tin(II) sulfate in Pnma, compare: mixture
functional: RPBE
electronic band gap from the Hammer–Hansen–Nørskov (RPBE) functional: 4.33 eV

KNaCaLu4O8 in P21/m, compare: mixture
functional: RPBE
electronic band gap from the Hammer–Hansen–Nørskov (RPBE) functional: 3.67 eV

ErCo3Si2 in Imma, compare: mixture
functional: RPBE
remark: 4f levels left out
electronic band gap from the Hammer–Hansen–Nørskov (RPBE) functional: 0.00 eV